{"compound": "B1 PbTe(110) surface", "system": "thickness t = 4.6 Å", "method": "revPBE", "remark": "doubtful: it includes the strain energy of another functional's geometry", "γ_surf [J/m2]": 0.1}
{"compound": "TiCo2Be", "space_group": "Fm-3m", "system": "(110) surface, 7.9 Å film", "method": "PBE", "γ_surf [J/m2]": 2.5}
{"compound": "Cd₂AsBr(11-20) surface", "space_group": "P3m1", "system": "thickness t = 8.9 Å", "method": "PBEsol", "γ_surf [J/m2]": 0.2}
{"compound": "titanium chromium antimonide TiCrSb₂", "space_group": "P-3m1", "system": "(11-20) facet, thickness t = 6.1 Å", "method": "PBEsol", "γ_surf [J/m2]": 1.4}
{"compound": "Au-Ag compound AuAg₂", "space_group": "P-3m1", "system": "(10-11) facet, thickness t = 9.6 Å", "method": "PET-OMat-S (machine-learned potential)", "γ_surf [J/m2]": 0.7}
{"compound": "rutile VO₂(100) surface", "space_group": "P4₂/mnm", "system": "thickness t = 6.9 Å", "method": "LDA", "remark": "doubtful: it includes the strain energy of another functional's geometry", "γ_surf [J/m2]": 1.1}
{"compound": "BN(110) surface", "space_group": "F-43m", "system": "thickness t = 3.8 Å", "method": "MACE-MPA-0 (machine-learned potential)", "γ_surf [J/m2]": 2.4}
{"compound": "AlSnN₂Br(100) surface", "space_group": "I-4m2", "system": "thickness t = 7.4 Å", "method": "PBEsol", "γ_surf [J/m2]": 0.7}
{"compound": "Nb-Co-Pb compound NbCoPb", "space_group": "F-43m", "system": "(110) facet, thickness t = 4.2 Å", "method": "PBE", "γ_surf [J/m2]": 1.6}
{"compound": "TiPtSiGe(010) surface", "space_group": "Pmc2₁", "system": "thickness t = 6.5 Å", "method": "PBE", "γ_surf [J/m2]": 1.3}
{"compound": "wurtzite InP(10-10) surface", "system": "thickness t = 7.3 Å", "method": "LDA", "γ_surf [J/m2]": 0.7, "experiment": "InP (F-43m): surface energy 0.86 J/m² (single crystal, (110) face, indentation bend fracture)"}
{"compound": "ordoñezite (ZnSb₂O₆)", "system": "(100) facet, thickness t = 9.4 Å", "method": "PBEsol", "γ_surf [J/m2]": 1.2}
{"compound": "yttrium scandium indium nitride Y₂Sc₂InN₅", "space_group": "I4/mmm", "system": "(110) facet, thickness t = 4.8 Å", "method": "LDA", "remark": "doubtful: it includes the strain energy of another functional's geometry", "γ_surf [J/m2]": 1.2}
{"compound": "tetragonal CsO2", "space_group": "I4/mmm", "system": "(001) surface, 10.7 Å film", "method": "r²SCAN", "remark": "doubtful: it includes the strain energy of another functional's geometry", "γ_surf [J/m2]": 0.1}
{"compound": "cobalt nickel arsenide CoNiAs₂", "space_group": "P-3m1", "system": "(11-20) facet, thickness t = 3.6 Å", "method": "r²SCAN", "γ_surf [J/m2]": 0.7}
{"compound": "calcium magnesium antimonide CaMg₂Sb₂", "space_group": "P-3m1", "system": "(10-11) facet, thickness t = 10.6 Å", "method": "PBE", "remark": "doubtful: it includes the strain energy of another functional's geometry", "γ_surf [J/m2]": 0.7}
{"compound": "cobalt nickel silicide CoNiSi₄", "space_group": "P4/mmm", "system": "(101) facet, thickness t = 9.2 Å", "method": "PBE", "remark": "doubtful: it includes the strain energy of another functional's geometry", "γ_surf [J/m2]": 1.3}
{"compound": "B1 InN(001) surface", "system": "thickness t = 9.3 Å", "method": "r²SCAN", "γ_surf [J/m2]": 1.0}
{"compound": "ScAlO₃ perovskite(001) surface", "space_group": "Pnma", "system": "thickness t = 7.4 Å", "method": "PBEsol", "γ_surf [J/m2]": 1.8}
{"compound": "TeSe(100) surface", "space_group": "C2", "system": "thickness t = 22.0 Å", "method": "PET-MAD-S 1.6+D3(BJ) (machine-learned potential)", "γ_surf [J/m2]": 0.5}
{"compound": "rock-salt YS(001) surface", "system": "thickness t = 5.5 Å", "method": "PBEsol", "γ_surf [J/m2]": 0.6}
{"compound": "LiSrSbS₃(001) surface", "space_group": "P2₁/c", "system": "thickness t = 12.1 Å", "method": "PET-OMat-S (machine-learned potential)", "γ_surf [J/m2]": 0.3}
{"compound": "Mn₂SbBi(11-20) surface", "space_group": "P-6m2", "system": "thickness t = 6.3 Å", "method": "PBE", "γ_surf [J/m2]": 0.8}
{"compound": "Pb₂SSe(100) surface", "space_group": "Pmn2₁", "system": "thickness t = 6.4 Å", "method": "PBEsol", "γ_surf [J/m2]": 0.5}
{"compound": "Ta2Co", "space_group": "I4/mcm", "system": "(101) surface, 3.9 Å film", "method": "PET-OMat-S (machine-learned potential)", "γ_surf [J/m2]": 2.7}
{"compound": "Hf₂P₂S(10-11) surface", "space_group": "P-3m1", "system": "thickness t = 6.2 Å", "method": "WC", "remark": "doubtful: it includes the strain energy of another functional's geometry", "γ_surf [J/m2]": 1.1}
{"compound": "ZrTiSi2", "space_group": "Pmn21", "system": "(100) surface, 5.6 Å film", "method": "optB88-vdW", "remark": "doubtful: it includes the strain energy of another functional's geometry", "γ_surf [J/m2]": 1.9}
{"compound": "CdZnS2", "space_group": "P3m1", "system": "(11-20) surface, 7.9 Å film", "method": "PBEsol", "γ_surf [J/m2]": 0.4}
{"compound": "cobalt nickel silicide CoNi₂Si₆", "space_group": "I4/mmm", "system": "(100) facet, thickness t = 5.7 Å", "method": "r²SCAN", "remark": "doubtful: it includes the strain energy of another functional's geometry", "γ_surf [J/m2]": 1.7}
{"compound": "potassium lithium niobium selenide KLiNb₂Se₄", "space_group": "P-3m1", "system": "(11-20) facet, thickness t = 5.3 Å", "method": "PET-OMat-S (machine-learned potential)", "γ_surf [J/m2]": 0.7}
{"compound": "cadmium palladium oxide CdPdO₂", "space_group": "Pmna", "system": "(110) facet, thickness t = 3.5 Å", "method": "PBE", "γ_surf [J/m2]": 0.8}
{"compound": "wurtzite CdSe(10-10) surface", "space_group": "P6₃mc", "system": "thickness t = 11.2 Å", "method": "PBEsol+D3(BJ)", "remark": "doubtful: it includes the strain energy of another functional's geometry", "γ_surf [J/m2]": 0.5}